crystal  symmetry  theory  remark  formation energy referenced to the Cm phases of Ga4AlAs3Sb2 and Ga4AlP3Sb2 [meV per atom]
Ga4AlAs2PSb2  Cm  revPBE+D3(BJ)  doubtful: it includes the strain energy of another functional's geometry  4.253